First-principles data

We ran GGA-PBE on TaNb2Co3Ge2Si (space group Amm2) (remark: doubtful: it includes the strain energy of another functional's geometry) and found that its heat of formation is -0.41 eV/atom.
We ran GGA-PBE on NbTiGeSi3 (space group C2) (remark: doubtful: it includes the strain energy of another functional's geometry) and found that its heat of formation is -0.46 eV/atom.
When ordered Zr0.5Ti0.5Si2 (space group Amm2) is calculated with GGA-PBE (remark: doubtful: it includes the strain energy of another functional's geometry), the heat of formation is -0.59 eV/atom.
We ran SevenNet-0 (machine-learned potential) on Si6CSn2Ge3 (space group Cm) and found that its heat of formation is 0.21 eV/atom.
We ran BLYP on Nb2SC (space group Imm2) (remark: doubtful: it includes the strain energy of another functional's geometry) and found that its heat of formation is -0.63 eV/atom.
When Sn2SiGeO8 (space group Immm) is calculated with r²SCAN, the heat of formation is -2.05 eV/atom.
We ran GGA-PBEsol on Mo2WNb2 (space group R-3m) and found that its heat of formation is -0.09 eV/atom.
We ran GGA-PBEsol on CSi2N4 (space group P21/m) and found that its heat of formation is -0.53 eV/atom.
We ran GGA-PBEsol on PdCo (space group P-6m2) and found that its heat of formation is 0.11 eV/atom.
We ran MS2 on Sc2AgNaTe3Se (space group P4/mmm) (remark: doubtful: it includes the strain energy of another functional's geometry) and found that its heat of formation is -0.97 eV/atom.
We ran PW91 on GaAlCdS4 (space group I-4) (remark: doubtful: it includes the strain energy of another functional's geometry) and found that its heat of formation is -0.85 eV/atom.
When GeSiN2O (space group P21) is calculated with r2SCAN+D3(BJ) (remark: doubtful: it includes the strain energy of another functional's geometry), the heat of formation is -1.22 eV/atom.